r2SCAN+rVV10 run on AgCu2TaSe4 (P-42m) finished: a-axis lattice thermal conductivity at room temperature (r2SCAN, phonon BTE) = 4.55 W/m-K, r2SCAN lattice thermal conductivity κL in the b direction at room temperature from the phonon Boltzmann equation = 4.55 W/m-K, κph ∥ c (300 K, BTE, r2SCAN) = 2.99 W/m-K, phonon mean free path at 50% cumulative lattice thermal conductivity at room temperature (BTE, r2SCAN) = 98.8 nm, isotopically pure average lattice thermal conductivity at room temperature (r2SCAN, BTE) = 4.07 W/m-K, r2SCAN BTE 4ph share of heat-carrying phonon scattering at room temperature = 21.0 %
r2SCAN+rVV10 run on AgZn2AlTe4 (I-42m, No. 121) finished: a-axis lattice thermal conductivity at room temperature (r2SCAN, phonon BTE) = 4.67 W/m-K, r2SCAN lattice thermal conductivity κL in the b direction at room temperature from the phonon Boltzmann equation = 4.67 W/m-K, κph ∥ c (300 K, BTE, r2SCAN) = 4.08 W/m-K, phonon mean free path at 50% cumulative lattice thermal conductivity at room temperature (BTE, r2SCAN) = 139.6 nm, isotopically pure average lattice thermal conductivity at room temperature (r2SCAN, BTE) = 4.53 W/m-K, r2SCAN BTE 4ph share of heat-carrying phonon scattering at room temperature = 21.7 %
DFT-r2SCAN run on Al2SeS2 (I41md, No. 109) finished: a-axis lattice thermal conductivity at room temperature (r2SCAN, phonon BTE) = 5.43 W/m-K, r2SCAN lattice thermal conductivity κL in the b direction at room temperature from the phonon Boltzmann equation = 5.43 W/m-K, κph ∥ c (300 K, BTE, r2SCAN) = 5.52 W/m-K, phonon mean free path at 50% cumulative lattice thermal conductivity at room temperature (BTE, r2SCAN) = 168.8 nm, isotopically pure average lattice thermal conductivity at room temperature (r2SCAN, BTE) = 5.55 W/m-K, r2SCAN BTE 4ph share of heat-carrying phonon scattering at room temperature = 13.8 %
DFT-r2SCAN run on CdZnGe2P4 (I-4, No. 82) finished: a-axis lattice thermal conductivity at room temperature (r2SCAN, phonon BTE) = 19.38 W/m-K, r2SCAN lattice thermal conductivity κL in the b direction at room temperature from the phonon Boltzmann equation = 19.38 W/m-K, κph ∥ c (300 K, BTE, r2SCAN) = 19.09 W/m-K, phonon mean free path at 50% cumulative lattice thermal conductivity at room temperature (BTE, r2SCAN) = 370.2 nm, isotopically pure average lattice thermal conductivity at room temperature (r2SCAN, BTE) = 20.50 W/m-K, r2SCAN BTE 4ph share of heat-carrying phonon scattering at room temperature = 9.5 %
DFT-r2SCAN run on Hg2SnGeP4 (I-4, No. 82) finished: a-axis lattice thermal conductivity at room temperature (r2SCAN, phonon BTE) = 2.00 W/m-K, r2SCAN lattice thermal conductivity κL in the b direction at room temperature from the phonon Boltzmann equation = 2.00 W/m-K, κph ∥ c (300 K, BTE, r2SCAN) = 1.97 W/m-K, phonon mean free path at 50% cumulative lattice thermal conductivity at room temperature (BTE, r2SCAN) = 79.3 nm, isotopically pure average lattice thermal conductivity at room temperature (r2SCAN, BTE) = 2.02 W/m-K, r2SCAN BTE 4ph share of heat-carrying phonon scattering at room temperature = 23.8 %
DFT-r2SCAN run on Mg2CdZnSe4 (I-42m) finished: a-axis lattice thermal conductivity at room temperature (r2SCAN, phonon BTE) = 8.12 W/m-K, r2SCAN lattice thermal conductivity κL in the b direction at room temperature from the phonon Boltzmann equation = 8.12 W/m-K, κph ∥ c (300 K, BTE, r2SCAN) = 6.60 W/m-K, phonon mean free path at 50% cumulative lattice thermal conductivity at room temperature (BTE, r2SCAN) = 119.6 nm, isotopically pure average lattice thermal conductivity at room temperature (r2SCAN, BTE) = 7.91 W/m-K, r2SCAN BTE 4ph share of heat-carrying phonon scattering at room temperature = 16.0 %
DFT-r2SCAN run on Ga3AlN4 (Pm, No. 6) finished: a-axis lattice thermal conductivity at room temperature (r2SCAN, phonon BTE) = 126.54 W/m-K, r2SCAN lattice thermal conductivity κL in the b direction at room temperature from the phonon Boltzmann equation = 164.85 W/m-K, κph ∥ c (300 K, BTE, r2SCAN) = 132.27 W/m-K, phonon mean free path at 50% cumulative lattice thermal conductivity at room temperature (BTE, r2SCAN) = 606.0 nm, isotopically pure average lattice thermal conductivity at room temperature (r2SCAN, BTE) = 152.21 W/m-K, r2SCAN BTE 4ph share of heat-carrying phonon scattering at room temperature = 2.8 %
DFT-r2SCAN run on ZnBe3Te4 (P-43m, No. 215) finished: a-axis lattice thermal conductivity at room temperature (r2SCAN, phonon BTE) = 24.44 W/m-K, r2SCAN lattice thermal conductivity κL in the b direction at room temperature from the phonon Boltzmann equation = 24.44 W/m-K, κph ∥ c (300 K, BTE, r2SCAN) = 24.44 W/m-K, phonon mean free path at 50% cumulative lattice thermal conductivity at room temperature (BTE, r2SCAN) = 141.6 nm, isotopically pure average lattice thermal conductivity at room temperature (r2SCAN, BTE) = 27.62 W/m-K, r2SCAN BTE 4ph share of heat-carrying phonon scattering at room temperature = 7.5 %